ZrTaMo2 in Fm-3m / PBEsol / formation energy -0.1 eV per atom
KNa₂CuO₂ in I4/mmm / DSH / calculated smallest direct gap 5.915 eV
HfTiCo2W2 in Imm2 / PBEsol (remark: without LO-TO splitting) / highest zone-center phonon frequency 316 cm⁻¹
V₅Ge in Cmmm, 10 GPa / HSE06 / density of states within about 0.2 eV of the Fermi level 0.497 states/eV per atom
CsRbWF6 in P3m1 / PET-MAD-S 1.6 (machine-learned potential) / lowest optical phonon at the zone centre (negative if imaginary) 51.11 cm⁻¹
CGe₂Si₅ in I-42m, shear strain of +0.75% between the [110] and [001] directions / HSE06 / calculated smallest direct gap 0.849 eV / energy relative to the unstrained cell 0.303 meV/atom / shear stress 0.734 GPa
MgLaPt₂P₂ in P-3m1, keeping the MgLaNi₂P₂ lattice / HSEsol / calculated band gap 0.0 eV
BaLa in P-6m2 / PBEsol / density 5.429 g/cm³ / mean distance to the nearest neighbour 3.885 Å / lattice constant a 3.885 Å / lattice constant c 6.465 Å / mean distance from the La site to its 12 nearest neighbours 3.910 Å
Y₂Cu₂In in Immm, keeping the Y₂Ir₂In lattice / PBEsol / resistivity at 300 K 39 μΩ cm
W₂V₂Ge₃Si₅ in P4mm / PBEsol (remark: without LO-TO splitting) / highest zone-center phonon frequency 403 cm⁻¹
Sr2NF in R-3m / r²SCAN / volume 19 Å³ per atom
V2Ir3Si in P4/mmm / r²SCAN / formation energy -0.6 eV per atom
Y₄CNS₂ in P2/m / PET-OMat-S (machine-learned potential) / formation energy -1.7 eV per atom
B₅N₄P in I-4 / GFN1-xTB (tight binding) / hole mass (harmonic mean over directions) 0.814 m_e / shear modulus (Hill average) 267.5 GPa / Young's modulus (Hill average) 622.9 GPa / elastic constant C11 630.4 GPa / elastic constant C12 124.3 GPa
In₅GaP₅Sb in Pmm2 / r²SCAN / formation energy -0.3 eV per atom
CsScC2S6 in R-3 / r²SCAN / calculated band gap 1.2 eV
RbKCdO₂ in I4mm / MACE-MPA-0 (machine-learned potential) (remark: without LO-TO splitting) / highest zone-center phonon frequency 610 cm⁻¹
ZnWF₆ in R-3 / r²SCAN (remark: doubtful: two programs disagree under PBEsol) / lattice constant a 5.009 Å
Ru₅Pt₃ in Amm2 / BEEF-vdW / volume 15 Å³ per atom
Mg4RhNi in I422 / HSE12s (remark: doubtful) / density of states within about 0.2 eV of the Fermi level 0.354 states/eV per atom
InGa₄P₄Sb in Cm / PBEsol+D3(BJ) (remark: doubtful: it includes the strain energy of another functional's geometry) / formation energy -0.2 eV per atom
In₄N₂PSb in P3m1, (0001) in-plane biaxial strain of -3% / CHGNet 0.3.0 (machine-learned potential) (remark: doubtful: it relaxed to a cell whose proportions differ from the given one's by over 8%; without LO-TO splitting) / highest zone-center phonon frequency 409 cm⁻¹
CdHfN₂ in I4₁/amd / PET-OMat-S (machine-learned potential) / elastic constant C44 92.54 GPa / Poisson's ratio (Hill average) 0.291 / longitudinal speed of sound in a polycrystal 5.238 km/s / transverse speed of sound in a polycrystal 2.845 km/s / elastic Debye temperature 402.7 K
GaIn₃Sb₃As in Pmm2 / optB88-vdW (remark: without LO-TO splitting) / highest zone-center phonon frequency 213 cm⁻¹